Simulation summary

Task: estimate the PET-OMAD-S (machine-learned potential) result for TaGeSb in P4/nmm (remark: without LO-TO splitting).
Answer: maximum zone-center phonon frequency (no LO-TO splitting) 227 cm⁻¹

Q: What does PBEsol give for a neutral Mn-on-Al antisite defect in AlAu2Mn in #123 (supercell size: 32 atoms) (remark: not the ground state)?
A: The density of electronic states g(E) within roughly 0.4 eV on either side of the Fermi level is 0.597 states/eV per atom, the degree of spin polarisation around E_F is -42.97 %, the total spin magnetic moment of the cell is 33.66 μB and the largest on-site spin moment is 3.875 μB.

Q: What does r²SCAN+rVV10 give for an In-on-Zn substitution in Ca3MnO6Zn in #167 (sublattice concentration 1/4) (remark: not the ground state; doubtful: the run may have ended in a false, metastable or unconverged electronic or spin state)?
A: The total spin magnetic moment of the cell is 11 μB and the largest on-site spin moment is 2.470 μB.

Task: estimate the r²SCAN+D3(BJ) result for the Li2N5Ta3 (100) surface in #12 (9.7 Å thick film).
Answer: surface energy 2.19 J/m^2

Q: What does MACE-MPA-0 (machine-learned potential) give for Au4Ga2In in #166?
A: The atomic volume is 21.3 Å³/atom.

Task: estimate the MACE-MPA-0 (machine-learned potential) result for Sb substituting for As (site 4 of 4) in InGa6As7 in Imm2 (1 in 14).
Answer: substitution energy E_sub 0.51 eV

Task: estimate the HSE06 result for the ordered InP0.2As0.8 (001) surface in #139 (14.0 Å thick film).
Answer: vacuum work function 4.74 eV

Q: What does HSE06 give for Cd substituting for Pt in Pt2B in P63/mmc (1 in 16)?
A: The density of electronic states g(E) within roughly 0.4 eV on either side of the Fermi level is 0.332 states/eV per atom.

Task: estimate the MACE-MPA-0 (machine-learned potential) result for the CsCl-type neptunium arsenide (110) surface in #221 (9.7 Å thick film).
Answer: surface energy 0.91 J/m^2

Q: What does r²SCAN+D3(BJ)-ATM give for In2O5Zn2 in #160?
A: The enthalpy of formation is -1.68 eV/atom.

Task: estimate the r2SCAN result for SrCaZnN2 in I4mm.
Answer: second-order elastic constant C44 24.95 GPa, ν_VRH 0.277, isotropic aggregate V_P 5.652 km/s, transverse sound velocity v_t of the polycrystalline aggregate 3.139 km/s and Θ_D (elastic) 400.4 K

Task: estimate the rev-vdW-DF2 result for a P-on-S substitution in ordered GaSe0.5S0.5 in #160 (sublattice concentration 1/7).
Answer: substitution energy E_sub 1.59 eV

Q: What does HISS give for the BS5Y6 (010) surface in #12 (11.6 Å thick film)?
A: The density of electronic states g(E) within roughly 0.2 eV on either side of the Fermi level is 0.399 states/eV per atom.

Task: estimate the rev-vdW-DF2 result for a neutral Ti vacancy (site 2 of 2) in TiWN2 in P3m1 (32-atom cell, from the pure elements) (remark: doubtful: it includes the strain energy of another functional's geometry).
Answer: E_f 3.16 eV

Task: estimate the r2SCAN result for a 2D slab of Mo2NbS10Ta2 in #8 (2 layers thick).
Answer: density of electronic states g(E) within roughly 0.2 eV on either side of the Fermi level 0.369 states/eV per atom

Task: estimate the PBEsol result for Ni4O8Zn in #166 (remark: not the ground state).
Answer: density of electronic states g(E) within roughly 0.4 eV on either side of the Fermi level 0.525 states/eV per atom, degree of spin polarisation around E_F 17.66 % and largest on-site spin moment 1.334 μB

Q: What does r²SCAN+SOC give for the (0001) surface of Pt8Ag in P-31m (20.4 Å film)?
A: The density of electronic states g(E) within roughly 0.2 eV on either side of the Fermi level is 1.356 states/eV per atom.

Task: estimate the mBEEF result for a neutral vacancy on the Au sublattice (4-fold site) in Au4Ga2Mg2Sr3 in #164 (supercell size: 33 atoms, reference: pure elements) (remark: doubtful: it includes the strain energy of another functional's geometry).
Answer: E_f 1.82 eV

Q: What does BEEF-vdW give for a Cu-on-Ni substitution (11-fold site) in MnNi5P in #123 (sublattice concentration 1/20)?
A: The density of electronic states g(E) within roughly 0.4 eV on either side of the Fermi level is 0.552 states/eV per atom, the degree of spin polarisation around E_F is 27.23 %, the total spin magnetic moment of the cell is 17.86 μB and the largest on-site spin moment is 3.527 μB.

Task: estimate the r²SCAN+rVV10 result for AgIn4Zr5 in #123.
Answer: calculated electronic band gap 0.00 eV

Q: What does LDA give for a neutral Zn interstitial in SrZnSbF in P4/nmm (32-atom cell)?
A: The largest on-site spin moment is 0.000 μB.

Task: estimate the HISS result for the CuNiZr4 (100) surface in #97 (9.8 Å thick film).
Answer: density of electronic states g(E) within roughly 0.2 eV on either side of the Fermi level 0.893 states/eV per atom

Q: What does HSE03 give for a Hf-on-Zr substitution (next to 6 N) in C2N4Ti3Zr3 in #25 (16.7% Hf doping)?
A: The density of electronic states g(E) within roughly 0.4 eV on either side of the Fermi level is 0.282 states/eV per atom.

Q: What does HSE06 give for the MgZn2Zr (110) surface in #123 (6.5 Å thick film)?
A: The calculated electronic band gap is 0.00 eV.